RPBE ΔSCF on r2SCAN+rVV10 geometries gives a surface Mo atom (bonded to 10 Mo, and to 2 C of the adsorbate; 0.1 Å above the adsorbate-free surface's top heavy atom; one of 2 alike) beside intact adsorbed Pt(MeCp)Me3 on clean (110) surface of molybdenum (adsorbate coverage of 0.89 per nm²) (remark: its lab check passed, but had no case like this; partly dissociated, with a bond stretched by over 18%) a ΔBE(Mo 3d5/2) vs. the substrate peak of -0.17 eV.
PBEsol ΔSCF on r2SCAN+rVV10 geometries predicts that a Mo atom (in Cl2MoO2; bonded to 2 O and 2 Cl, and to 2 F of the surface) of reacted MoO2Cl2 (turned into Cl2FMoO2 (with F from the slab, on F and Sn)) on fluorinated rutile SnO2(110), with 4.7 terminal F and 4.7 bridging F per nm² (coverage 0.78 per nm²) (remark: not checked against measurements; other products may be lower; less sure for a transition metal in a compound) has a Mo 3d5/2 core-level shift relative to Mo bonded to 2 O and 2 Cl in gas-phase MoO2Cl2 of -0.29 eV.